Formula, Space group, System, Theory, Remark, Result
Pd2YAs2, P-3m1, at the lattice parameters of YCu2As2, r2SCAN, -, electronic DOS in a window of about ±0.2 eV centered on the Fermi energy 0.507 states/eV per atom; isotropically averaged Drude plasma energy 4.731 eV; Drude ħω_p (ab-plane component) 4.662 eV; Drude plasma energy ħω_p along the c axis 4.865 eV; direction-averaged ρλ 13.42 10⁻¹⁶ Ω m²; ρ0λ within the basal plane 13.90 10⁻¹⁶ Ω m²
Cu5As, Cmmm, at the lattice parameters of Fe5As, HSE06, doubtful: it relaxed to a cell whose proportions differ from the given one's by over 8%, electronic DOS in a window of about ±0.2 eV centered on the Fermi energy 0.221 states/eV per atom
W4MoC5, P-6m2, -, HSE06, -, electronic DOS in a window of about ±0.2 eV centered on the Fermi energy 0.103 states/eV per atom
InGaNSb, Pmn21, -, optPBE-vdW, -, electronic DOS in a window of about ±0.2 eV centered on the Fermi energy 0.182 states/eV per atom